Computed values

## amorphous InGaZnO4 of low density (5.53 g/cm³), In atom (bonded to 4 O and 1 H; to 4 O without the defect; 2.30 Å from the defect) at interstitial H (charge -1; as H on metal; nearest metals Zn at 1.6 Å, Zn at 1.7 Å, In at 2.3 Å, Ga at 3.3 Å and Zn at 3.5 Å)
r²SCAN results
remark: such values missed their lab check, which had only other elements; a learned potential made the glass; usually not the lowest form at this charge
quadrupole coupling constant C_Q of ¹¹⁵In: 194 MHz
asymmetry ηQ of the quadrupole coupling tensor: 0.80